Relaxed structures from a DFT study of Cu substituting for Al at the coincidence interface of RuAl(110) with Si-terminated 3C-SiC(111)

They can include metastable forms and reference structures, such as a clean host or a free molecule. Learned potentials proposed many of the starting structures, and made any amorphous part.

A slab (Al77C80CuRu78Si80, net moment 24.9 μB), relaxed in r2SCAN with the first 66 atoms held:
316
Lattice="-8.9482 8.4365 0 -5.9655 -12.6547 0 0 0 33.66" pbc="T T F"
Si -3.815 -3.89 14.043
Si -0.074 -0.059 14.044
Si -10.504 2.497 14.022
Si -5.266 -9.76 14.102
Si -7.515 -7.658 14.121
Si -4.512 -6.818 14.068
Si -9.772 -5.571 14.098
Si -6.78 -4.674 14.054
Si -11.979 -3.455 14.092
Si -9.026 -2.583 14.074
Si -6.049 -1.75 14.074
Si -3.044 -0.958 14.117
Si -11.249 -0.465 14.066
Si -8.294 0.38 14.081
Si -5.274 1.254 14.079
Si -2.323 2.077 14.072
Si -7.533 3.328 14.097
Si -4.564 4.195 14.066
Si -9.776 5.386 14.07
Si -6.815 6.277 14.053
C -4.012 -8.504 14.644
C -8.513 -4.281 14.636
C -10.742 -2.168 14.622
C -6.299 4.602 14.642
C -7.003 -9.369 14.675
C -9.242 -7.257 14.709
C -3.278 -5.556 14.661
C -11.516 -5.171 14.701
C -5.529 -3.414 14.696
C -2.553 -2.675 14.686
C -7.768 -1.312 14.749
C -4.812 -0.457 14.726
C -10.011 0.809 14.672
C -7.011 1.589 14.706
C -4.04 2.533 14.726
C -9.258 3.713 14.658
C -8.579 6.693 14.696
C -6.235 -6.356 14.803
C -13.73 -3.068 14.751
C -1.851 0.372 14.762
Ru -6.372 -0.106 16.366
Ru -6.388 -4.475 16.504
Ru -9.369 -4.341 16.546
Ru -3.488 -0.151 16.487
Ru -0.463 -0.214 16.475
Ru -9.481 -8.559 16.567
Ru -6.478 -8.618 16.611
Ru -12.351 -4.352 16.628
Ru -3.326 -4.41 16.563
Ru -9.439 -0.077 16.608
Al -11.008 1.851 16.601
Al -7.975 -6.51 16.725
Al -10.937 -6.439 16.668
Al -4.968 -2.362 16.663
Al -13.923 -2.303 16.742
Al -2.024 -2.256 16.685
Al -10.909 -2.214 16.676
Al -7.884 -2.237 16.699
Ru -12.575 -0.149 16.739
Al -7.847 1.945 16.654
Al -4.851 2.02 16.721
Ru -6.439 4.141 16.685
Al -7.944 6.161 16.658
Al -7.885 -10.7 16.758
Al -4.991 -6.472 16.762
Ru -9.382 3.953 16.754
Si -5.339 -9.698 6.506
Si -7.563 -7.614 6.516
Si -4.584 -6.766 6.507
Si -9.772 -5.516 6.517
Si -6.808 -4.664 6.516
Si -3.834 -3.817 6.506
Si -9.021 -2.558 6.513
Si -6.063 -1.708 6.511
Si -3.092 -0.867 6.513
Si -11.297 -0.418 6.505
Si -0.132 -0.043 6.512
Si -8.303 0.399 6.507
Si -5.321 1.244 6.514
Si -2.345 2.087 6.516
Si -10.546 2.509 6.502
Si -7.563 3.347 6.508
Si -4.578 4.192 6.517
Si -9.808 5.454 6.509
Si -6.838 6.282 6.512
Si -12.039 -3.396 6.849
C -7.061 -9.309 7.135
C -4.078 -8.465 7.126
C -9.296 -7.202 7.14
C -6.314 -6.358 7.133
C -3.33 -5.513 7.117
C -11.532 -5.1 7.099
C -8.546 -4.248 7.138
C -5.564 -3.402 7.128
C -13.78 -2.98 7.091
C -2.586 -2.559 7.128
C -10.779 -2.133 7.093
C -7.797 -1.292 7.132
C -4.819 -0.448 7.133
C -1.842 0.394 7.137
C -10.039 0.814 7.122
C -7.056 1.657 7.125
C -4.073 2.503 7.138
C -9.296 3.764 7.121
C -6.312 4.609 7.13
C -8.556 6.716 7.134
Si -7.054 -9.308 9.035
Si -4.073 -8.467 9.031
Si -9.286 -7.206 9.04
Si -6.306 -6.364 9.034
Si -3.326 -5.519 9.017
Si -8.535 -4.254 9.043
Si -5.557 -3.409 9.028
Si -2.584 -2.568 9.027
Si -7.787 -1.298 9.031
Si -4.814 -0.454 9.033
Si -1.84 0.385 9.037
Si -10.036 0.813 9.023
Si -7.051 1.653 9.026
Si -4.067 2.498 9.039
Si -9.293 3.756 9.022
Si -6.313 4.6 9.03
Si -8.556 6.705 9.037
Si -11.527 -5.102 9.064
Si -13.775 -2.983 9.058
Si -10.773 -2.138 9.061
C -6.554 -11.006 9.649
C -11.027 -6.79 9.648
C -5.057 -5.105 9.64
C -13.269 -4.681 9.646
C -2.077 -4.261 9.637
C -12.514 -1.731 9.646
C -9.524 -0.883 9.638
C -11.771 1.224 9.636
C -8.784 2.065 9.641
C -5.802 2.912 9.648
C -8.044 5.014 9.648
C -8.781 -8.896 9.663
C -5.802 -8.059 9.659
C -8.041 -5.947 9.661
C -10.274 -3.838 9.659
C -7.288 -2.992 9.653
C -4.313 -2.146 9.653
C -1.337 -1.307 9.658
C -6.544 -0.036 9.657
C -3.565 0.803 9.663
Si -5.049 -5.112 11.534
Si -2.075 -4.268 11.533
Si -9.524 -0.886 11.546
Si -11.764 1.212 11.536
Si -8.777 2.057 11.541
Si -5.798 2.916 11.547
Si -6.544 -11.003 11.556
Si -8.778 -8.89 11.567
Si -5.79 -8.066 11.566
Si -11.028 -6.793 11.555
Si -8.032 -5.955 11.563
Si -13.264 -4.684 11.552
Si -10.27 -3.843 11.575
Si -7.284 -2.996 11.551
Si -4.31 -2.155 11.552
Si -12.502 -1.735 11.561
Si -1.335 -1.32 11.559
Si -6.543 -0.034 11.559
Si -3.561 0.801 11.564
Si -8.044 5.001 11.55
C -3.81 -3.849 12.146
C -11.251 -0.473 12.145
C -10.515 2.471 12.134
C -5.283 -9.77 12.176
C -7.514 -7.635 12.196
C -4.548 -6.798 12.164
C -9.773 -5.544 12.182
C -6.776 -4.696 12.16
C -12.014 -3.437 12.172
C -9.008 -2.576 12.166
C -6.039 -1.73 12.176
C -3.068 -0.897 12.2
C -0.092 -0.046 12.161
C -8.276 0.367 12.166
C -5.286 1.23 12.178
C -2.311 2.06 12.175
C -7.527 3.307 12.17
C -4.55 4.178 12.154
C -9.775 5.424 12.16
C -6.808 6.278 12.154
Ru -6.447 -10.722 18.743
Al -7.959 -8.583 18.708
Ru -12.399 -6.479 18.738
Ru -3.459 -6.505 18.74
Ru -9.441 -6.445 18.727
Al -13.895 -4.377 18.742
Al -7.914 -4.359 18.678
Al -4.936 -4.378 18.679
Ru -9.409 -2.26 18.697
Ru -6.423 -2.258 18.672
Ru -12.41 -2.235 18.726
Ru -3.475 -2.239 18.698
Al -10.873 -0.156 18.744
Al -4.963 -0.154 18.697
Al -1.944 -0.173 18.729
Al -7.913 -0.147 18.703
Ru -3.438 1.928 18.74
Ru -9.438 2 18.667
Ru -6.419 1.954 18.693
Ru -9.423 6.147 18.676
Al -5.023 -8.594 18.826
Ru -6.463 -6.477 18.766
Al -10.94 -4.346 18.76
Al -10.987 4.079 18.793
Al -7.884 4.072 18.835
Al -4.9 4.069 18.752
Ru -9.411 -8.589 20.849
Al -10.912 -6.474 20.846
Al -7.948 -6.468 20.85
Ru -9.415 -4.358 20.835
Ru -6.438 -4.361 20.812
Ru -3.485 -4.37 20.843
Al -13.899 -2.26 20.846
Al -10.908 -2.254 20.832
Al -7.924 -2.253 20.819
Al -4.956 -2.253 20.828
Al -1.972 -2.266 20.82
Ru -3.459 -0.16 20.835
Ru -0.471 -0.166 20.834
Ru -9.413 -0.14 20.824
Ru -6.441 -0.148 20.814
Al -10.91 1.962 20.833
Al -7.939 1.964 20.81
Al -4.944 1.952 20.838
Al -7.934 6.165 20.828
Al -7.928 -10.715 20.854
Ru -6.475 -8.594 20.873
Al -4.953 -6.486 20.857
Ru -12.412 -4.373 20.852
Ru -12.403 -0.146 20.856
Ru -9.433 4.066 20.853
Ru -6.415 4.06 20.867
Ru -12.414 -6.485 22.949
Al -10.911 -4.368 22.943
Al -7.927 -4.366 22.939
Al -4.961 -4.371 22.95
Ru -9.422 -2.257 22.95
Al -1.968 -0.154 22.943
Al -10.909 -0.149 22.943
Al -7.93 -0.149 22.935
Al -4.95 -0.15 22.935
Ru -9.424 1.959 22.947
Ru -6.448 1.964 22.941
Ru -9.43 6.172 22.945
Ru -6.437 -10.699 22.959
Al -7.947 -8.588 22.986
Al -4.958 -8.586 22.958
Ru -9.42 -6.481 22.957
Ru -6.444 -6.478 22.958
Ru -3.456 -6.478 22.964
Al -13.903 -4.373 22.951
Ru -12.406 -2.258 22.957
Ru -6.441 -2.257 22.951
Ru -3.461 -2.264 22.951
Ru -3.455 1.963 22.951
Al -10.917 4.065 22.952
Al -7.928 4.067 22.957
Al -4.939 4.069 22.982
Al -7.923 -10.702 25.04
Al -10.922 -6.46 25.008
Al -7.926 -6.469 25.047
Ru -12.411 -4.361 25.044
Ru -9.424 -4.364 25.044
Ru -6.443 -4.366 25.046
Ru -3.452 -4.374 25.041
Ru -9.423 -0.154 25.039
Ru -6.44 -0.157 25.04
Ru -3.456 -0.157 25.044
Ru -0.479 -0.152 25.048
Ru -12.412 -0.144 25.043
Al -7.939 1.949 25.036
Al -4.953 1.94 25.001
Al -7.943 6.183 25.036
Ru -9.443 -8.588 25.135
Ru -6.459 -8.585 25.065
Al -4.958 -6.477 25.07
Al -13.906 -2.252 25.067
Al -10.919 -2.252 25.061
Al -7.932 -2.26 25.058
Al -4.945 -2.268 25.06
Al -1.962 -2.268 25.059
Al -10.907 1.959 25.068
Ru -9.405 4.065 25.054
Ru -6.429 4.067 25.117
Al -4.962 -8.575 27.134
Ru -12.381 -6.466 27.105
Ru -9.47 -6.468 27.106
Al -7.948 -4.359 27.133
Al -4.947 -4.378 27.129
Al -13.9 -4.349 27.131
Al -10.923 -4.327 27.117
Al -7.92 -0.166 27.126
Al -4.945 -0.193 27.117
Al -1.968 -0.166 27.132
Al -10.914 -0.141 27.126
Ru -6.403 1.941 27.101
Ru -3.491 1.953 27.101
Al -10.9 4.058 27.126
Ru -6.47 -10.688 27.16
Al -7.95 -8.576 27.187
Ru -6.466 -6.47 27.163
Ru -3.456 -6.478 27.157
Ru -6.438 -2.276 27.154
Ru -3.444 -2.278 27.156
Ru -12.421 -2.24 27.158
Ru -9.427 -2.246 27.154
Ru -9.394 1.954 27.153
Al -7.912 4.061 27.173
Cu -4.961 4.067 27.217
Ru -9.398 6.173 27.152

A slab (Al77C80CuRu78Si80, net moment 24.2 μB), relaxed in r2SCAN with the first 66 atoms held:
316
Lattice="-8.9482 8.4365 0 -5.9655 -12.6547 0 0 0 33.66" pbc="T T F"
Si -3.815 -3.89 14.043
Si -0.074 -0.059 14.044
Si -10.504 2.497 14.022
Si -5.266 -9.76 14.102
Si -7.515 -7.658 14.121
Si -4.512 -6.818 14.068
Si -9.772 -5.571 14.098
Si -6.78 -4.674 14.054
Si -11.979 -3.455 14.092
Si -9.026 -2.583 14.074
Si -6.049 -1.75 14.074
Si -3.044 -0.958 14.117
Si -11.249 -0.465 14.066
Si -8.294 0.38 14.081
Si -5.274 1.254 14.079
Si -2.323 2.077 14.072
Si -7.533 3.328 14.097
Si -4.564 4.195 14.066
Si -9.776 5.386 14.07
Si -6.815 6.277 14.053
C -4.012 -8.504 14.644
C -8.513 -4.281 14.636
C -10.742 -2.168 14.622
C -6.299 4.602 14.642
C -7.003 -9.369 14.675
C -9.242 -7.257 14.709
C -3.278 -5.556 14.661
C -11.516 -5.171 14.701
C -5.529 -3.414 14.696
C -2.553 -2.675 14.686
C -7.768 -1.312 14.749
C -4.812 -0.457 14.726
C -10.011 0.809 14.672
C -7.011 1.589 14.706
C -4.04 2.533 14.726
C -9.258 3.713 14.658
C -8.579 6.693 14.696
C -6.235 -6.356 14.803
C -13.73 -3.068 14.751
C -1.851 0.372 14.762
Ru -6.372 -0.106 16.366
Ru -6.388 -4.475 16.504
Ru -9.369 -4.341 16.546
Ru -3.488 -0.151 16.487
Ru -0.463 -0.214 16.475
Ru -9.481 -8.559 16.567
Ru -6.478 -8.618 16.611
Ru -12.351 -4.352 16.628
Ru -3.326 -4.41 16.563
Ru -9.439 -0.077 16.608
Al -11.008 1.851 16.601
Al -7.975 -6.51 16.725
Al -10.937 -6.439 16.668
Al -4.968 -2.362 16.663
Al -13.923 -2.303 16.742
Al -2.024 -2.256 16.685
Al -10.909 -2.214 16.676
Al -7.884 -2.237 16.699
Ru -12.575 -0.149 16.739
Al -7.847 1.945 16.654
Al -4.851 2.02 16.721
Ru -6.439 4.141 16.685
Al -7.944 6.161 16.658
Al -7.885 -10.7 16.758
Al -4.991 -6.472 16.762
Ru -9.382 3.953 16.754
Cu -9.279 -7.204 4.814
Si -5.346 -9.693 6.504
Si -7.646 -7.599 6.508
Si -4.596 -6.77 6.505
Si -9.754 -5.596 6.489
Si -6.812 -4.664 6.509
Si -3.836 -3.817 6.507
Si -9.025 -2.571 6.509
Si -6.064 -1.706 6.511
Si -3.09 -0.865 6.514
Si -11.299 -0.42 6.505
Si -0.13 -0.043 6.51
Si -8.303 0.397 6.507
Si -5.318 1.256 6.512
Si -2.343 2.089 6.508
Si -10.546 2.508 6.502
Si -7.552 3.35 6.506
Si -4.515 4.257 6.521
Si -9.806 5.456 6.509
Si -6.834 6.286 6.5
Si -12.034 -3.405 6.846
C -7.071 -9.295 7.118
C -4.08 -8.465 7.125
C -6.333 -6.367 7.111
C -3.335 -5.515 7.112
C -11.519 -5.107 7.08
C -8.555 -4.267 7.116
C -5.565 -3.401 7.125
C -13.778 -2.979 7.086
C -2.586 -2.559 7.126
C -10.781 -2.135 7.092
C -7.801 -1.297 7.127
C -4.819 -0.442 7.128
C -1.841 0.394 7.136
C -10.039 0.813 7.121
C -7.055 1.657 7.123
C -4.07 2.523 7.116
C -9.291 3.764 7.116
C -6.292 4.612 7.107
C -8.554 6.716 7.132
C -9.295 -7.198 7.337
Si -7.061 -9.302 9.028
Si -4.075 -8.467 9.029
Si -6.316 -6.367 9.024
Si -3.328 -5.52 9.013
Si -8.538 -4.264 9.03
Si -5.559 -3.409 9.024
Si -2.583 -2.567 9.026
Si -7.789 -1.3 9.027
Si -4.814 -0.452 9.03
Si -1.839 0.386 9.033
Si -10.036 0.812 9.021
Si -7.049 1.654 9.023
Si -4.063 2.508 9.032
Si -9.291 3.757 9.018
Si -6.304 4.604 9.021
Si -8.554 6.706 9.033
Si -9.287 -7.204 9.138
Si -11.521 -5.107 9.055
Si -13.775 -2.983 9.052
Si -10.773 -2.141 9.057
C -6.554 -11.003 9.643
C -5.06 -5.107 9.634
C -13.267 -4.682 9.642
C -2.077 -4.262 9.635
C -7.291 -2.995 9.647
C -12.514 -1.73 9.645
C -9.525 -0.884 9.637
C -11.772 1.224 9.636
C -8.783 2.065 9.64
C -5.8 2.914 9.643
C -8.041 5.013 9.642
C -8.777 -8.909 9.7
C -5.804 -8.058 9.656
C -11.042 -6.786 9.685
C -8.031 -5.937 9.697
C -10.274 -3.84 9.656
C -4.313 -2.145 9.652
C -1.337 -1.307 9.657
C -6.545 -0.037 9.655
C -3.565 0.806 9.657
Si -5.05 -5.113 11.53
Si -13.264 -4.684 11.548
Si -2.075 -4.269 11.53
Si -7.285 -2.996 11.547
Si -4.311 -2.156 11.549
Si -9.524 -0.886 11.544
Si -11.764 1.212 11.534
Si -8.776 2.058 11.539
Si -5.796 2.918 11.544
Si -8.044 5.002 11.546
Si -6.544 -11.003 11.552
Si -8.775 -8.899 11.583
Si -5.792 -8.065 11.563
Si -11.039 -6.791 11.571
Si -8.025 -5.948 11.579
Si -10.27 -3.844 11.571
Si -12.503 -1.735 11.558
Si -1.335 -1.32 11.556
Si -6.543 -0.034 11.556
Si -3.561 0.801 11.561
C -3.81 -3.85 12.145
C -11.251 -0.473 12.146
C -10.515 2.471 12.135
C -5.283 -9.769 12.176
C -7.513 -7.635 12.205
C -4.548 -6.798 12.164
C -9.774 -5.542 12.19
C -6.771 -4.69 12.169
C -12.014 -3.437 12.173
C -9.008 -2.576 12.166
C -6.04 -1.73 12.175
C -3.069 -0.898 12.2
C -0.092 -0.045 12.16
C -8.276 0.367 12.167
C -5.287 1.23 12.178
C -2.309 2.053 12.185
C -7.527 3.307 12.17
C -4.551 4.177 12.162
C -9.775 5.423 12.159
C -6.816 6.28 12.164
Ru -6.446 -10.721 18.742
Al -7.959 -8.583 18.709
Ru -12.398 -6.478 18.735
Ru -3.459 -6.505 18.74
Ru -9.44 -6.444 18.725
Al -13.894 -4.377 18.744
Al -7.914 -4.358 18.679
Al -4.935 -4.377 18.678
Ru -9.408 -2.261 18.697
Ru -6.422 -2.257 18.672
Ru -12.41 -2.235 18.726
Ru -3.475 -2.237 18.698
Al -10.872 -0.156 18.744
Al -4.963 -0.152 18.698
Al -1.944 -0.172 18.73
Al -7.913 -0.146 18.704
Ru -3.438 1.929 18.739
Ru -9.439 2.002 18.665
Ru -6.42 1.955 18.691
Ru -9.424 6.148 18.675
Al -5.023 -8.594 18.829
Ru -6.461 -6.477 18.765
Al -10.94 -4.346 18.762
Al -10.987 4.08 18.795
Al -7.884 4.073 18.836
Al -4.9 4.069 18.756
Al -7.924 -10.714 20.847
Al -10.912 -6.475 20.845
Al -7.943 -6.465 20.844
Ru -9.415 -4.358 20.835
Ru -6.435 -4.357 20.812
Ru -3.485 -4.367 20.844
Al -13.897 -2.259 20.848
Al -10.908 -2.254 20.831
Al -7.924 -2.251 20.82
Al -1.973 -2.263 20.822
Al -4.956 -2.249 20.827
Ru -3.458 -0.155 20.835
Ru -0.471 -0.164 20.835
Ru -9.415 -0.139 20.823
Ru -6.441 -0.144 20.814
Al -10.911 1.965 20.832
Al -7.943 1.966 20.804
Al -4.944 1.957 20.837
Al -7.936 6.167 20.821
Ru -9.407 -8.587 20.853
Ru -6.477 -8.592 20.879
Al -4.951 -6.484 20.857
Ru -12.412 -4.372 20.852
Ru -12.401 -0.145 20.857
Ru -9.431 4.069 20.858
Ru -6.418 4.063 20.87
Ru -12.427 -6.489 22.94
Ru -9.407 -6.485 22.947
Al -10.909 -4.369 22.938
Al -7.922 -4.362 22.939
Ru -9.423 -2.258 22.95
Al -1.965 -0.153 22.946
Al -10.907 -0.148 22.944
Al -7.934 -0.147 22.935
Al -4.952 -0.144 22.93
Ru -9.426 1.965 22.946
Ru -6.46 1.972 22.932
Ru -3.442 1.972 22.942
Ru -9.427 6.174 22.944
Ru -6.439 -10.696 22.958
Al -7.956 -8.585 23.015
Al -4.954 -8.586 22.958
Ru -6.442 -6.478 22.957
Ru -3.456 -6.475 22.965
Al -13.906 -4.369 22.955
Al -4.963 -4.367 22.951
Ru -12.402 -2.259 22.959
Ru -6.439 -2.251 22.95
Ru -3.464 -2.258 22.952
Al -10.92 4.071 22.952
Al -7.918 4.069 22.984
Al -4.94 4.071 22.985
Al -10.92 -6.426 24.921
Al -4.952 1.914 24.916
Al -7.905 -6.465 25.048
Ru -12.406 -4.366 25.045
Ru -9.42 -4.368 25.043
Ru -3.457 -4.367 25.038
Al -7.932 -2.256 25.046
Ru -9.424 -0.155 25.045
Ru -12.407 -0.144 25.04
Ru -6.444 -0.146 25.039
Ru -3.46 -0.147 25.043
Al -7.959 1.951 25.036
Al -7.96 6.189 25.045
Al -7.908 -10.7 25.051
Ru -6.451 -8.585 25.065
Al -4.956 -6.472 25.074
Ru -6.442 -4.357 25.052
Al -13.899 -2.255 25.063
Al -10.916 -2.254 25.068
Al -4.947 -2.26 25.066
Al -1.968 -2.259 25.054
Ru -0.478 -0.148 25.058
Al -10.908 1.962 25.071
Ru -9.412 4.071 25.053
Ru -6.396 4.07 25.242
Ru -9.475 -8.582 25.252
Ru -12.275 -6.586 27.039
Ru -9.557 -6.6 27.037
Ru -6.315 2.083 27.031
Ru -3.594 2.074 27.04
Al -4.944 -8.574 27.128
Al -13.847 -4.424 27.13
Al -7.982 -4.419 27.125
Al -4.939 -4.357 27.134
Al -10.904 -4.312 27.103
Al -10.922 -0.156 27.132
Al -4.963 -0.2 27.102
Al -7.884 -0.096 27.117
Al -2.019 -0.085 27.13
Al -10.918 4.064 27.12
Ru -6.416 -10.721 27.164
Al -7.815 -8.601 27.23
Ru -6.446 -6.461 27.171
Ru -3.456 -6.475 27.161
Ru -12.426 -2.259 27.163
Ru -6.474 -2.28 27.152
Ru -3.438 -2.252 27.16
Ru -9.389 -2.234 27.152
Ru -9.416 1.952 27.161
Al -8.051 4.094 27.22
Ru -9.451 6.213 27.157
